crystal; symmetry; system; experiment; method; result
Mg₄AsBr₃Cl₂; P31m, trigonal; -; -; r²SCAN; "length of lattice vector a 7.494 Å; unit cell dimension c 5.430 Å"
NbTa₂TiC₄; R3m, rhombohedral; zirconium substituting for titanium, substitution level 1/4; -; GGA-PBE; "length of lattice vector a 3.160 Å; unit cell dimension c 30.97 Å; ⟨dNN⟩ (dopant site, 6-fold coordination) 2.273 Å; change in average atomic volume 1.582 %"
Al₂CoRh; P4/mmm, tetragonal; -; -; GGA-PBE; "length of lattice vector a 2.940 Å; unit cell dimension c 5.829 Å; density ρ 7.114 g/cm3; mean distance to the closest neighbouring atom 2.517 Å; minimum nearest-neighbour distance 2.495 Å"
Al4As3Sb; Pmm2; -; -; r²SCAN; "length of lattice vector a 4.104 Å; length of lattice vector b 8.218 Å; unit cell dimension c 5.791 Å; density ρ 3.864 g/cm3; mean distance to the closest neighbouring atom 2.487 Å; mean nearest-neighbour (NN) distance of aluminum for a coordination number of 4 2.514 Å"
VMoS₃Se; P3m1, trigonal; phosphorus substituting for selenium, substitution level 1/4; -; PBE+D3(BJ); "length of lattice vector a 3.178 Å; unit cell dimension c 11.74 Å; ⟨dNN⟩ (dopant site, 3-fold coordination) 2.417 Å; change in average atomic volume -1.637 %"
AuGa2; Fm-3m; -; a = 6.06 Å (C1 (fluorite or antifluorite type)); GGA-PBE; "length of lattice vector a 6.209 Å; density ρ 9.336 g/cm3; mean distance to the closest neighbouring atom 2.688 Å; mean nearest-neighbour (NN) distance of gallium for a coordination number of 4 2.688 Å"
β-trisilicon tetranitride; -; germanium substituting for silicon, substitution level 1/12; -; r²SCAN; "length of lattice vector a 7.638 Å; unit cell dimension c 2.919 Å; ⟨dNN⟩ (dopant site, 4-fold coordination) 1.821 Å; change in average atomic volume 1.452 %"
HgCdSSe; Pmm2, orthorhombic; phosphorus substituting for sulfur, substitution level 1/8; -; GGA-PBEsol; "length of lattice vector a 4.220 Å; length of lattice vector b 4.227 Å; unit cell dimension c 5.974 Å; ⟨dNN⟩ (dopant site, 4-fold coordination) 2.464 Å; change in average atomic volume -0.303 %"
delta-WN; P-6m2; -; a = 2.893, c = 2.826 Å (simple hexagonal, 298 K), density 15940 kg/m³ (hexagonal); GGA-PBEsol; "length of lattice vector a 2.847 Å; unit cell dimension c 2.878 Å; density ρ 16.26 g/cm3; mean distance to the closest neighbouring atom 2.185 Å; minimum nearest-neighbour distance 2.185 Å"
wurtzite indium mononitride; P6₃mc, hexagonal; carbon substituting for nitrogen, 5.56% C substitution; -; GGA-PBE; "length of lattice vector a 3.583 Å; unit cell dimension c 5.817 Å; ⟨dNN⟩ (dopant site, 4-fold coordination) 2.190 Å; change in average atomic volume 0.474 %"
bct indium metal; -; -; a = 4.594 Å (face-centred tetragonal, face-centred tetragonal cell), density 7.3 g/cm³ (face-centred tetragonal, 293 K); GGA-PBEsol; "length of lattice vector a 3.835 Å; unit cell dimension c 3.507 Å; density ρ 7.393 g/cm3; mean distance to the closest neighbouring atom 3.229 Å; minimum nearest-neighbour distance 3.229 Å"
SrTiO₃ (strontium titanium trioxide); Pm, monoclinic; -; -; GGA-PBEsol; "length of lattice vector a 3.896 Å; length of lattice vector b 3.888 Å; unit cell dimension c 3.897 Å"
Ga₄P₂AsSb; R3m, rhombohedral; selenium substituting for antimony, substitution level 1/4; -; GGA-PBE; "length of lattice vector a 4.063 Å; unit cell dimension c 39.74 Å; ⟨dNN⟩ (dopant site, 4-fold coordination) 2.597 Å; change in average atomic volume -0.336 %"
VTiSi₄; F222, orthorhombic; -; -; GGA-PBE; "length of lattice vector a 4.692 Å; length of lattice vector b 8.125 Å; unit cell dimension c 8.460 Å; density ρ 4.349 g/cm3; mean distance to the closest neighbouring atom 2.502 Å; minimum nearest-neighbour distance 2.491 Å"
MgTiO₃ (magnesium titanium trioxide); C2/m, monoclinic; -; MgTiO3 (hexagonal, R-3): density 3.85 g/cm³ (298 K); r²SCAN; "length of lattice vector a 11.17 Å; length of lattice vector b 2.948 Å; unit cell dimension c 6.553 Å; density ρ 3.824 g/cm3; mean distance to the closest neighbouring atom 1.897 Å; angle β between the conventional lattice vectors a and c 104.7 deg"
ZnCdSSe; P3m1, trigonal; -; -; GGA-PBE; "length of lattice vector a 4.108 Å; unit cell dimension c 13.59 Å"
TaSiC₂; P3m1, trigonal; -; -; GGA-PBEsol; "length of lattice vector a 3.199 Å; unit cell dimension c 10.94 Å"
Mn3Sn; P63/mmc; -; -; GGA-PBEsol; "length of lattice vector a 5.367 Å; unit cell dimension c 4.247 Å"
Si₆Ge₅Sn; P3m1, trigonal; gallium substituting for silicon (site 4 of 6), 16.7% Ga substitution; -; GGA-PBE; "length of lattice vector a 4.017 Å; unit cell dimension c 20.09 Å; ⟨dNN⟩ (dopant site, 4-fold coordination) 2.480 Å; change in average atomic volume 1.726 %"
ordered Si₀.₅Ge₀.₅; P-3m1, trigonal; gallium substituting for silicon (next to 4 Si), biaxial ε∥ = -1.2% on (0001), doping level 1/16; -; GGA-PBEsol; "length of lattice vector a 3.869 Å; unit cell dimension c 13.03 Å; change in average atomic volume 0.543 %"
rutile SnO2; P42/mnm; N substituting for O, 1 in 16; -; GGA-PBEsol; "length of lattice vector a 4.789 Å; unit cell dimension c 3.220 Å; ⟨dNN⟩ (dopant site, 3-fold coordination) 2.109 Å; change in average atomic volume 1.075 %"
WZrS₄; P-6m2, hexagonal; -; -; PBE+D3(BJ); "length of lattice vector a 3.332 Å; unit cell dimension c 12.07 Å"
GeBiSbS₄; R3m, rhombohedral; -; -; rev-vdW-DF2; "length of lattice vector a 3.913 Å; unit cell dimension c 37.69 Å"
Ru₃LaSi₂; P6/mmm, hexagonal; barium substituting for lanthanum, substitution level 1/9; -; GGA-PBEsol; "length of lattice vector a 5.896 Å; unit cell dimension c 3.282 Å; ⟨dNN⟩ (dopant site, 20-fold coordination) 3.410 Å; change in average atomic volume 0.816 %"